Calculated properties

| Compound | Symmetry | Method | Reflectivity for light of wavelength 450 nm [%] | Reflectivity for light of wavelength 550 nm [%] | Reflectivity for light of wavelength 633 nm [%] | Reflectivity for light of wavelength 650 nm [%] |
|---|---|---|---|---|---|---|
| CaPd₈Pt₄ | No. 139 | r²SCAN | 60 | 63 | 67 | 68 |